Calculated properties

Within r2SCAN+U, CuMg4O5 (I4/m) is found to have a magnetization M of 0.00 μB per atom.

RuIrO3 (P-1) was studied in r2SCAN, where its magnetization M equals 0.00 μB per atom.

Ca2MgI6 (P-31m) was studied in r2SCAN, where its magnetization M equals 0.00 μB per atom.

Within PBEsol+DMFT at 600 K with a fixed double counting, Sc2Ti2N3 (C2/m) is found to have a proportion of states on the magnetic ions at the poorer edge of the DMFT band gap, defined as 0 if the gap is absent or set by a broad band of 0.00 %.

Mo2Si(3 3 2) (I4/mcm) was studied in r2SCAN, where its surface energy σ equals 2.55 J/m^2.

Within r2SCAN, Ca2CuSe3 (Cmc21) is found to have a magnetization M of 0.00 μB per atom.

NbMn2AlC2(10-10) (P63/mmc) was studied in PBEsol, where its surface energy σ equals 2.11 J/m^2.

TlCoF5 (C2/c) was studied in r2SCAN+U, where its G equals 25 GPa and its E equals 68 GPa.